r2SCAN + SOC predicts that holes in F2LaS2Y (space group P4mm) has a thermopower S with 1e+18 carriers/cm³ at 300 K of 599 uV/K, a thermopower S with 1e+19 carriers/cm³ at 300 K of 402 uV/K, a thermopower S with 1e+20 carriers/cm³ at 300 K of 221 uV/K and a thermopower S with 1e+21 carriers/cm³ at 300 K of 88 uV/K.

r2SCAN + SOC predicts that holes in In6O9PtSi2 (space group Fm-3m) has a thermopower S with 1e+18 carriers/cm³ at 300 K of 738 uV/K, a thermopower S with 1e+19 carriers/cm³ at 300 K of 540 uV/K, a thermopower S with 1e+20 carriers/cm³ at 300 K of 343 uV/K and a thermopower S with 1e+21 carriers/cm³ at 300 K of 153 uV/K.

r2SCAN + SOC predicts that holes in O7Pb3Ti2 (space group I4/mmm) has a thermopower S with 1e+18 carriers/cm³ at 300 K of 538 uV/K, a thermopower S with 1e+19 carriers/cm³ at 300 K of 340 uV/K, a thermopower S with 1e+20 carriers/cm³ at 300 K of 151 uV/K and a thermopower S with 1e+21 carriers/cm³ at 300 K of 30 uV/K.

r2SCAN + SOC gives holes in Bi3InO7 (space group C2221) (remark: The undoped crystal's own electrons and holes change the coefficient by 10 μV/K or more up to 10¹⁹ per cm³ at 300 K, up to 10²⁰ at 600 K and up to 10²¹ at 900 K, and the second set's often at heavier doping and lower temperature too. Those values, of which some even have their sign reversed, hang on the gap, and on giving electrons and holes the same relaxation time. r2SCAN usually makes a gap too narrow. HSE06 gives these bands a gap of 0.39 eV) a thermopower S with 1e+18 carriers/cm³ at 300 K of -90 uV/K, a thermopower S with 1e+19 carriers/cm³ at 300 K of 346 uV/K, a thermopower S with 1e+20 carriers/cm³ at 300 K of 354 uV/K and a thermopower S with 1e+21 carriers/cm³ at 300 K of 165 uV/K.

HSE06 + SOC predicts that holes in AgFSeSr (space group P4/nmm) has a thermopower S with 1e+18 carriers/cm³ at 300 K of 531 uV/K, a thermopower S with 1e+19 carriers/cm³ at 300 K of 334 uV/K, a thermopower S with 1e+20 carriers/cm³ at 300 K of 153 uV/K and a thermopower S with 1e+21 carriers/cm³ at 300 K of 63 uV/K.

r2SCAN + SOC gives electrons as charge carriers in FNaO4PY (space group C2/m) a thermopower S with 1e+18 carriers/cm³ at 300 K of -409 uV/K, a thermopower S with 1e+19 carriers/cm³ at 300 K of -218 uV/K and a thermopower S with 1e+20 carriers/cm³ at 300 K of -74 uV/K.

r2SCAN + SOC gives holes in αII-O5PV (remark: The holes are so heavy that they may hop rather than move in bands, which the calculation assumes) a thermopower S with 1e+18 carriers/cm³ at 300 K of 852 uV/K, a thermopower S with 1e+19 carriers/cm³ at 300 K of 653 uV/K, a thermopower S with 1e+20 carriers/cm³ at 300 K of 455 uV/K and a thermopower S with 1e+21 carriers/cm³ at 300 K of 256 uV/K.

HSE06 + SOC gives electrons in sulvanite Cu3NbTe4 (space group P-43m) a thermopower S with 1e+18 carriers/cm³ at 300 K of -604 uV/K, a thermopower S with 1e+19 carriers/cm³ at 300 K of -406 uV/K, a thermopower S with 1e+20 carriers/cm³ at 300 K of -215 uV/K and a thermopower S with 1e+21 carriers/cm³ at 300 K of -67 uV/K.